Computed values

CoAuF₅ (cobalt gold fluoride) [C2/c]; r2SCAN+U; E above hull: 17 meV atom⁻¹
Cr5NiRh6 [Immm]; r2SCAN; E above hull: 15 meV atom⁻¹
BiSbPo₃ [R3m]; r2SCAN+rVV10; E above hull: 1 meV atom⁻¹
C31H24N9O [P1]; r2SCAN+rVV10; E above hull: 322 meV atom⁻¹; cohesive energy: 5.15 eV atom⁻¹; theoretical density: 1.35 g/cm^3
V-Ag-Al compound VAgAl₂ [P4/mmm]; r2SCAN; E above hull: 93 meV atom⁻¹
BaN (barium nitride) [P1̄]; r2SCAN+rVV10; E above hull: 49 meV atom⁻¹; cohesive energy: 4.17 eV atom⁻¹; N(E_F): 0.52 per eV per atom; band-structure Sommerfeld coefficient γ_band: 2.46 mJ/(mol K²); theoretical density: 4.29 g/cm^3
Ti-Co-Zn compound TiCo₄Zn [F4̄3m]; r2SCAN; E above hull: 66 meV atom⁻¹
CaBiF₆ (calcium bismuth fluoride) [R3̄]; r2SCAN; E above hull: 90 meV atom⁻¹; cohesive energy: 4.12 eV atom⁻¹; energy of formation including the spin-orbit interaction: -2.840 eV atom⁻¹
Na-La-Ce-Sn compound Na₂LaCeSn₂ [P6̄m2]; r2SCAN; E above hull: 1 meV atom⁻¹; N(E_F): 0.11 per eV per atom; band-structure Sommerfeld coefficient γ_band: 1.62 mJ/(mol K²)
LaIn6Bi [Cmmm]; r2SCAN; E above hull: 119 meV atom⁻¹
ordered Mg₀.₅Zn₁.₅Rh [P2₁/m]; r2SCAN; E above hull: 23 meV atom⁻¹
Zn-In compound ZnIn₅ [P6̄m2]; r2SCAN; E above hull: 85 meV atom⁻¹
Sc-Mn-Ga compound ScMnGa₄ [Pmma]; r2SCAN; E above hull: 31 meV atom⁻¹; N(E_F): 0.38 per eV per atom; band-structure Sommerfeld coefficient γ_band: 5.34 mJ/(mol K²)
Sm-Cu-Cd compound SmCuCd [P6̄2m]; r2SCAN; E above hull: 1 meV atom⁻¹
Co₃TeO₈ [C2/m]; r2SCAN+U+rVV10; E above hull: 141 meV atom⁻¹; theoretical density: 5.67 g/cm^3; energy of formation including the spin-orbit interaction: -0.994 eV atom⁻¹
NaFeIO₆ [P312]; r2SCAN; E above hull: 13 meV atom⁻¹
double perovskite Ca₂FeMoO₆; r2SCAN+U; E above hull: 4 meV atom⁻¹
Nb-Mn-Zn compound Nb₃Mn₈Zn [Cm]; r2SCAN; E above hull: 64 meV atom⁻¹
Sc4HfZr3 [Pmn21]; r2SCAN; E above hull: 28 meV atom⁻¹
CsRb₂AgF₆ (cesium rubidium silver fluoride) [P2₁/c]; r2SCAN; E above hull: 25 meV atom⁻¹
In6GaSn2 [P-3m1]; r2SCAN; E above hull: 125 meV atom⁻¹
Sc4MgC2Se [P-6m2]; r2SCAN; E above hull: 29 meV atom⁻¹; cohesive energy: 5.34 eV atom⁻¹; N(E_F): 0.26 per eV per atom; band-structure Sommerfeld coefficient γ_band: 4.88 mJ/(mol K²)
Ba₆AsN [C2/m]; r2SCAN+rVV10; E above hull: 64 meV atom⁻¹; cohesive energy: 3.26 eV atom⁻¹; N(E_F): 0.17 per eV per atom; band-structure Sommerfeld coefficient γ_band: 3.28 mJ/(mol K²); theoretical density: 4.18 g/cm^3
Ba₂NpSe₄ (barium neptunium selenide) [Pbam]; r2SCAN+rVV10; E above hull: 8 meV atom⁻¹
LiAgNp₂O₂Te₂ [P4̄m2]; r2SCAN; E above hull: 13 meV atom⁻¹
Na₃MnNp₂Se₆ (sodium manganese neptunium selenide) [C2/m]; r2SCAN+rVV10; E above hull: 9 meV atom⁻¹
La₆GeP₄ [Cmcm]; r2SCAN+rVV10; E above hull: 3 meV atom⁻¹; N(E_F): 0.31 per eV per atom; band-structure Sommerfeld coefficient γ_band: 8.0 mJ/(mol K²)
CsAgCu2Br6 [P-1]; r2SCAN+rVV10; E above hull: 69 meV atom⁻¹; cohesive energy: 2.81 eV atom⁻¹; N(E_F): 0.32 per eV per atom; band-structure Sommerfeld coefficient γ_band: 7.5 mJ/(mol K²); theoretical density: 4.65 g/cm^3
GeP₃ [R3̄m]; r2SCAN; E above hull: 50 meV atom⁻¹
Cs₂Sc₂NpTe₆ (cesium scandium neptunium telluride) [C2/m]; r2SCAN+rVV10; E above hull: 26 meV atom⁻¹
Ba2Rh3Sn [R-3m]; r2SCAN; E above hull: 14 meV atom⁻¹
V-Ga-Al compound V₆GaAl₂ [P1̄]; r2SCAN; E above hull: 97 meV atom⁻¹